ScAlO3 [R3c] by PET-OMat-S (machine-learned potential) → polycrystalline shear modulus in the Voigt-Reuss-Hill approximation 97.30 GPa, Young's modulus (Voigt–Reuss–Hill average) 246.9 GPa, elastic tensor component C11 359.4 GPa, elastic tensor component C12 163.8 GPa, elastic tensor component C13 91.58 GPa, elastic tensor component C33 244.8 GPa [experiment: ScAlO3 (perovskite, Pnma): shear modulus = 140 GPa (isotropic aggregate value)]